Calculated properties

| compound | symmetry | theory | result | lab value |
|---|---|---|---|---|
| strontium zirconate | Imma | r²SCAN | ρ_calc 5.41 g/cm³; formation energy with respect to competing phases -33 meV atom⁻¹; atomisation energy per atom 6.79 eV/atom | SrZrO3 (Pnma): density = 5.48 g/cm³ |
| Cu₃YGe₂ | Cmcm | r²SCAN | ρ_calc 7.43 g/cm³; formation energy with respect to competing phases 16 meV atom⁻¹; atomisation energy per atom 4.37 eV/atom; density of states at the Fermi level 0.25 per eV per atom | - |
| Tl₂Pd₅NiH | P4/mmm | GGA-PBEsol | ρ_calc 13.03 g/cm³; formation energy with respect to competing phases 68 meV atom⁻¹; density of states at the Fermi level 0.60 per eV per atom | - |
| antiperovskite Ca3SnO | Pm-3m | r2SCAN+rVV10 | ρ_calc 3.83 g/cm³; formation energy with respect to competing phases -68 meV atom⁻¹; atomisation energy per atom 4.44 eV/atom | - |
| WSnRaO₆ | P4₁ | r²SCAN | ρ_calc 7.73 g/cm³; formation energy with respect to competing phases 104 meV atom⁻¹; atomisation energy per atom 5.71 eV/atom | - |
| ScGeO2(BO3) | P21/c | r²SCAN | ρ_calc 4.46 g/cm³; formation energy with respect to competing phases 25 meV atom⁻¹; atomisation energy per atom 6.24 eV/atom | - |
| In₃MnBa | Pm-3m | r²SCAN | ρ_calc 6.27 g/cm³; formation energy with respect to competing phases 132 meV atom⁻¹; atomisation energy per atom 2.81 eV/atom; density of states at the Fermi level 0.11 per eV per atom | - |
| GaFeB | P2/c | r²SCAN | ρ_calc 6.67 g/cm³; formation energy with respect to competing phases 42 meV atom⁻¹; atomisation energy per atom 4.70 eV/atom; density of states at the Fermi level 0.38 per eV per atom | - |
| Ru₃ErO₉ | R-3m | r²SCAN | ρ_calc 6.24 g/cm³; formation energy with respect to competing phases 59 meV atom⁻¹ | - |
| YSbO4 | P2/c | r²SCAN | ρ_calc 6.02 g/cm³; formation energy with respect to competing phases 26 meV atom⁻¹; atomisation energy per atom 5.61 eV/atom | - |
| In2CrO3 | P-3 | r2SCAN+U | ρ_calc 6.48 g/cm³; formation energy with respect to competing phases 70 meV atom⁻¹; density of states at the Fermi level 0.09 per eV per atom | - |
| AlInSr₂O₅ | P2₁/c | r²SCAN | ρ_calc 5.17 g/cm³; formation energy with respect to competing phases 18 meV atom⁻¹; atomisation energy per atom 5.46 eV/atom | - |
| scheelite-type calcium molybdate | I4₁/a | r²SCAN | ρ_calc 4.27 g/cm³; formation energy with respect to competing phases -186 meV atom⁻¹; atomisation energy per atom 5.93 eV/atom | density = 4.28 g/cm³ (scheelite) |
| Nb₇C₂ | P-1 | r²SCAN | ρ_calc 8.02 g/cm³; formation energy with respect to competing phases 31 meV atom⁻¹; atomisation energy per atom 7.06 eV/atom; density of states at the Fermi level 0.51 per eV per atom | - |
| Bi₂AgSbO₆ | P2₁ | r2SCAN+rVV10 | ρ_calc 8.76 g/cm³; formation energy with respect to competing phases 48 meV atom⁻¹; atomisation energy per atom 4.09 eV/atom | - |
| SnCr₂O₅ | C2/c | r2SCAN+U+rVV10 | ρ_calc 6.02 g/cm³; formation energy with respect to competing phases 35 meV atom⁻¹ | - |